Calculated properties

* Sc4IrCu2Zn (R-3m), neutral Sc vacancy (14-fold site), 32-atom cell, from the pure elements: DFT-r2SCAN formation enthalpy 2.91 eV